DFT results

Crystal	Case	Theory	Remark	kL (T = 200 K) [W m⁻¹ K⁻¹]	kL (T = 400 K) [W m⁻¹ K⁻¹]	kL (T = 600 K) [W m⁻¹ K⁻¹]
gallium antimonide	Ge on the Ga site (Ge_Ga), net charge +1 per defect, number density 1 x 10^20/cm^3, scattering by free charge carriers excluded	r²SCAN + T-matrix and Boltzmann transport	this method missed its lab check on dopants that give free carriers; the defect's scattering is probably a little low; the change in the bonds probably reaches beyond the atoms calculated	54.5	24.5	14.9